Computed values

ordered Sn₀.₃₇₅Si₀.₁₂₅Ge₀.₅ (P3m1), neutral Sn vacancy (site 1 of 3), 32-atom cell, from the pure elements by GGA-PBE => energy of formation 1.59 eV
AgAl(112̄0) (R3̄m), 8.8 Å film by WC (remark: doubtful: it includes the strain energy of another functional's geometry) => surface energy per unit area 1.14 J/m2
CoFe₂Ni(110) (P4/mmm), 8.2 Å film by GGA-PBEsol => total magnetic moment per atom 2.01 Bohr magnetons per atom
CuPt-ordered Ga₀.₅Al₀.₅As (R3m) by GGA-PBE => unit cell dimension a 4.059 Å, lattice parameter c 19.88 Å